DFT results

Compound; Symmetry; Case; Method; Remark; Result
FeB-type zirconium monogermanide; -; -2.25% biaxial strain parallel to (001), zero out-of-plane strain; WC; -; DOS within ~0.2 eV of E_F 0.223 states/eV per atom
Ba₂IrO₆Sc; Fm3̄m, #225; -; PBEsol; -; "DOS within ~0.2 eV of E_F 0.475 states/eV per atom; spin polarisation in the vicinity of the Fermi level -19.27 %; shear modulus (VRH average) 92.78 GPa; E_VRH 233.8 GPa; second-order elastic constant C11 299.9 GPa; second-order elastic constant C12 93.77 GPa"
Pt₅SbSc; P4/mmm, #123; -; r²SCAN; -; DOS within ~0.2 eV of E_F 0.152 states/eV per atom
antimony telluride (Sb₂Te₃); R3̄m, #166; same cell size and shape as Pt₂Te₃; r2SCAN+D3(BJ); doubtful; DOS within ~0.2 eV of E_F 0.360 states/eV per atom